* Ba2GaNbO6 in Fm-3m, #225: hybrid DFT (HSE06) theoretical lowest direct bandgap 4.845 eV
* CdMg4STe4 in Imm2, #44: DFT (r2SCAN) highest Γ-point phonon frequency of the simulation cell 339.8 cm^-1
* MoN4NbTi2 in P-6m2, #187: PET-OMAD-S (machine-learned potential) G_Hill 174.8 GPa, Young's modulus (Voigt–Reuss–Hill average) 437.4 GPa, second-order elastic constant C11 502.4 GPa, second-order elastic constant C12 145.1 GPa, second-order elastic constant C13 189.2 GPa, second-order elastic constant C33 605.6 GPa
* GaAl3P3N in Pmm2: hybrid DFT (HSE06) CBM effective mass 0.24 m₀
* rock-salt InN in Fm-3m, #225: hybrid DFT (HSE06) (remark: doubtful) theoretical band gap 1.05 eV; vs experiment: InN (phase not stated): band gap = 0.7 eV (298 K, low doping, approximate)
* Bi3SbS3Te3 in Pm: HSE06+D3(BJ) cell volume per atom 28.0 Å³/atom
* AgAlTe2 in I-42d, #122, external pressure of 8 GPa: DFT (r2SCAN) (remark: without LO-TO splitting) maximum zone-center phonon frequency (no LO-TO splitting) 361 cm^-1
* NiTi2W in P4/mmm, #123: DFT-PBEsol bulk elastic modulus 185 GPa